First-principles data

Crystal	Space group	Functional	ΔH_f [eV per atom]
Pt3In2Se2	R-3m	r2SCAN	-0.42